Co8Ge3Mn4P (space group No. 221) by DFT-r2SCAN => net magnetic moment μ 1.31 μB per atom
CoF6Nb (space group No. 148) by r2SCAN+U+rVV10 (remark: the magnetic order is undecided) => net magnetic moment μ 0.00 μB per atom
B13H11Mg (space group No. 12) by DFT-r2SCAN => net magnetic moment μ 0.00 μB per atom
LiLu2N8NaO24 (space group No. 1) by HSEsol => net magnetic moment μ 0.00 μB per atom
CsFeMoO5 (space group No. 62) by DFT-r2SCAN => net magnetic moment μ 0.00 μB per atom
PtSn3Ta2 (space group No. 156) by DFT-r2SCAN => net magnetic moment μ 0.00 μB per atom
CoFe3NbSc (space group No. 160) by revTPSS (remark: the magnetic order is undecided) => net magnetic moment μ 0.00 μB per atom
HfO7Ta2 (space group No. 176) by r2SCAN+rVV10 => net magnetic moment μ 0.00 μB per atom